Compound  Symmetry  Case  Functional  Closest gadolinium–phosphorus distance, charge state 0 [angstrom]  Displacement of Gd from the lattice site in charge state 0 [angstrom]
cubic ordered Ga0.75Al0.25P  P-43m  Gd_Al, ordered phase of the alloy  DD-RSH-CAM  2.65  0.04